{"compound": "cubic ordered Cs0.75Rb0.25", "space_group": "Fm-3m", "system": "biaxially strained by -2% in the (111) plane", "method": "CHGNet 0.3.0 (machine-learned potential)", "cell volume per atom [Å3/atom]": 101.8}